We ran DFT-PBEsol on the fcc cobalt metal (111) surface (thickness t = 22.1 Å) and found that its work function is 5.18 eV. Experiment gives Co (fcc, Fm-3m) a work function of 5 eV.